{"compound": "hafnium tantalum nitride (HfTa₄N₃)", "space_group": "R3̄m, rhombohedral", "method": "r2SCAN", "bulk modulus [GPa]": 288}
{"compound": "P4/nmm BaHCl(001) on Fm-3m KCl(100)", "method": "r2SCAN+rVV10", "work of interfacial separation [J m-2]": 0.439, "shortest interatomic distance across the interface [Å]": 2.94, "potential step due to the interface dipole [eV]": 1.66}